First-principles data

We ran DFT-r2SCAN on Si at the Σ5 (001) twist grain boundary in fcc Al (most stable site, one solute atom per 0.80 nm²) and found that its shortest Si-Al distance from the solute is 2.56 Å and its Voronoi volume of the Si solute is 16.2 Å³.